{"formula": "rhombohedral CdInPSe", "sg": "R3m", "xc": "derived from HSE06, and from the study of doping limits (r2SCAN, against HSE06's band edges)", "span between the two doping limits [eV]": 1.33}
{"formula": "scheelite-type LuVO4", "sg": "I41/a", "case": "(001) slab", "xc": "r2SCAN", "remark": "on (001), nearest to O and V", "energy of H2's fragments side by side in r2SCAN [eV]": 0.67}
{"formula": "PrAuPb", "sg": "P63/mmc", "xc": "r2SCAN", "remark": "4f moments left out", "net magnetic moment [μB/atom]": 0.00}
{"formula": "monoclinic NiO(OH)", "sg": "Cm", "xc": "r2SCAN+U", "formation energy [eV/atom]": -1.00, "experimental value": "NiO(OH) (phase not stated): formation enthalpy = -391.2 kJ/mol, or -1.014 eV/atom (298 K)"}